Calculated properties

HSE gives Al4AsSb3 (P-4m2) (uniaxially strained by -1% along [100]) a theoretical band gap of 1.51 eV.
DD-r2SCANH gives Be2Sn2P3As (C2) (+2.4% (001) biaxial strain, out-of-plane dimension fixed) a theoretical smallest direct gap of 1.752 eV.
r2SCAN+D3(BJ) predicts that BeCd2ZnSe4 (R3m) has a mean electron effective mass of 0.14 m_e.
LDA gives MoOBr2Cl2 (P1) (remark: doubtful: it includes the strain energy of another functional's geometry) an energy of mixing from MoOCl4 and MoOBr4 in the I4 structure of -0.431 meV/atom.
GGA-PBEsol gives TaWZr2C4 (P2/m) a bulk modulus of 301 GPa.
HSE gives Sr3Ca2Bi2O2 (P-4m2) a highest zone-centre vibration of the computed cell of 406.4 cm⁻¹.
r2SCAN+D3(BJ) predicts that Ti4S5Te3 (P3m1) (fixed Sn4S5Te3 cell) (remark: without LO-TO splitting) has a highest zone-center phonon frequency of 308 cm-1.
r²SCAN predicts that Hg7Se5Te2 (R-3m) has a formation energy of -0.10 eV/atom.